{"compound": "MgZrAu", "space_group": "P63/mmc", "method": "DFT-r2SCAN", "partial DOS of Zr 4d states at E_F per eV and Zr atom": 1.26, "partial DOS of Au 5d states at E_F per eV and Au atom": 0.11}
{"compound": "YFeO4", "space_group": "I41/amd, tetragonal", "method": "r2SCAN+U", "volume [Å3/atom]": 13.2}
{"compound": "BaAu9Sb2", "space_group": "R-3m, rhombohedral", "method": "DFT-r2SCAN", "minimum gold–antimony bond distance d_min [Å]": 2.69, "nearest-neighbour Au–Au distance [Å]": 2.77, "minimum barium–gold bond distance d_min [Å]": 3.49}
{"compound": "Na2PuBr2Cl4", "space_group": "C2/m, monoclinic", "method": "r2SCAN+U", "Pu-projected spin moment magnitude from a calculation with spin-orbit coupling [μ_B]": 3.71, "net μ_spin (SOC) [μB per formula unit]": 3.86}